Computed values

the gas-phase ion-pair formation e⁻ + AlMe2(SiH3) → AlMe2⁺ + SiH3⁻ + e⁻ by B2GP-PLYP-D3(BJ)//ωB97X-D3(BJ) (remark: not checked against measurements) => 0 K thermochemical limit for the reaction 7.83 eV
SiC (space group P6_3mc, No. 186), 4H, compression ∥ [10-10], uniaxial stress condition by PBEsol (remark: not checked against measurements) => ideal compressive strength σc (first local maximum in true stress) 64.1 GPa, engineering compressive strain at the ideal compressive strength 16 %
CN adsorbed on Mo(321) precovered with 9.0 C per nm², 1.11 nm² cell by rev-vdW-DF2 (remark: this method missed its lab check on clean surfaces; the surface itself rearranges; the layer rearranges into a higher form than its reference, and a lower one may exist; the search may have missed a lower arrangement of the layer; may include a further rebuilding of the surface) => E_form (ref. CH4(g), NH3(g), H2(g)) 1.09 eV, change in adsorbate binding energy from the clean surface (positive = weakened, negative = strengthened) 0.73 eV
gas-phase dissociative electron attachment e⁻ + ZrCl4(PMe3) → ZrCl3(PMe3)⁻ + Cl by ωB97M-V//ωB97X-D3(BJ) (remark: not checked against measurements) => 0 K thermochemical limit for the reaction 3.63 eV
formation of Ta(NH)Br* and HBr* from Ta(NH)Br2* and H* on the nitrogen-terminated (10-11) facet of ε-TaN by harmonic transition-state theory on r2SCAN+rVV10//rev-vdW-DF2 (remark: the same calculation in rev-vdW-DF2 missed its lab check on barriers; a much lower path may exist; only an estimate, as no saddle converged) => base-10 logarithm of the per-site forward rate constant in s⁻¹ at 200 °C and unit coverages -28.4, base-10 logarithm of the per-site forward rate constant in s⁻¹ at 300 °C and unit coverages -20.8, base-10 logarithm of the per-site forward rate constant in s⁻¹ at 400 °C and unit coverages -15.5, log10 kb (s⁻¹ per site, unit coverages) at 300 °C 2.6
amorphous In-Ga-Zn-O (In:Ga:Zn = 5:1:3), O atom (neighbours In at 2.07 Å (which has 5 O), In at 2.09 Å (6 O), In at 2.20 Å (6 O); 3.6 Å from the defect) at an O vacancy (charge 0; the missing O was bonded to 2 In, 1 Ga and 1 Zn; nearest metals In at 1.6 Å, In at 2.0 Å, Zn at 2.5 Å, Ga at 2.8 Å and Zn at 3.6 Å) by LAK with a full core hole on r2SCAN geometries (remark: such values missed their lab check; a learned potential made the glass) => defect-induced shift of the same atom's O K-edge onset -0.60 eV, defect-induced shift of the same atom's O K-edge absorption centroid 0.13 eV
the gas-phase ion-pair formation e⁻ + IrHCl → IrCl⁺ + H⁻ + e⁻ by ωB97M-V//ωB97X-D3(BJ) (remark: not checked against measurements) => 0 K thermochemical limit for the reaction 11.09 eV
Si32P4O74 supercell representing PSG with Si/P = 8, one CH4 molecule, bottleneck geometry for a single cell: centre to nearest atom of the empty glass 2.08 Å, shortest guest–glass separation H···O 2.08 Å by r2SCAN+rVV10 (remark: the glass is a bond-switching model) => site-to-site jump distance across the barrier 7.6 Å, max net atomic shift over the hop (glass atoms only) 0.1 Å, energy barrier for that single jump from its higher-energy side at coarser settings 1.40 eV, migration energy Em for that individual jump from its deeper side, computed with coarser settings 1.54 eV